First-principles data

Within r²SCAN, trigonal CsZr27Bi18N18 (P3m1) is found to have a net magnetic moment of 0.00 μB per atom. monoclinic Al2Si2O7 (C2/m) was studied in r²SCAN, where its net magnetic moment equals 0.00 μB per atom. triclinic Cs6Pb5InBr18 (P-1) was studied in r²SCAN+rVV10, where its net magnetic moment equals 0.00 μB per atom. orthorhombic Rh2InSn3 (Fmm2) was studied in r²SCAN, where its net magnetic moment equals 0.00 μB per atom. Within r²SCAN, trigonal TiO2 (P-31m) is found to have a net magnetic moment of 0.00 μB per atom. Within r²SCAN+rVV10, BaTaO3 (Pm-3m) is found to have a net magnetic moment of 0.00 μB per atom. Within r²SCAN, CsMgBi (P4/nmm) is found to have a net magnetic moment of 0.00 μB per atom. Ca2PN3 (Cmce) was studied in r²SCAN, where its net magnetic moment equals 0.00 μB per atom.